Q: What does PBE give for hexagonal barium selenide (space group P6$_{3}$/mmc) (under a pressure of 0.5 GPa, starting symmetry P63/mmc) (remark: doubtful: it includes the strain energy of another functional's geometry)?
A: The enthalpy relative to the rocksalt structure is 63.48 meV/atom.